Calculated properties

When electron carriers in orthorhombic Ba4InTaO8 (Cmmm) is calculated with HSE06 + spin-orbit coupling, the Seebeck coefficient (1e+18 cm⁻³ doping, 300 K) is -434 μV K⁻¹, the Seebeck coefficient (1e+19 cm⁻³ doping, 300 K) is -245 μV K⁻¹, the Seebeck coefficient (1e+20 cm⁻³ doping, 300 K) is -117 μV K⁻¹ and the Seebeck coefficient (1e+21 cm⁻³ doping, 300 K) is -44 μV K⁻¹.